{"compound": "Hg1 Mg1 Te4 Zn2", "space_group": "No. 156", "method": "DFT (r2SCAN)", "volume per atom [Å³/atom]": 32}
{"compound": "C5 Sn3 Ti2", "space_group": "No. 156", "method": "DFT (PBEsol)", "volume per atom [Å³/atom]": 14}
{"compound": "Pt3Pd3Ag3CdIn2", "space_group": "Cmm2", "method": "MS-B86bl", "volume per atom [Å³/atom]": 17}
{"compound": "As2 H2 O6 Zr1", "space_group": "No. 164", "method": "r²SCAN+D3(BJ)", "volume per atom [Å³/atom]": 13}